Sc6MnGa5 (space group Immm), (001) surface, 6.9 Å film / GGA-PBEsol / work function Φ: 4.12 eV
ZrHf2Ta2Co (space group I-4m2) / HSE (remark: doubtful: it includes the strain energy of another functional's geometry) / energy of mixing ΔE_mix (reference states: ZrHf4Co and ZrTa4Co, both in space group P4/mmm): -131.0 meV per atom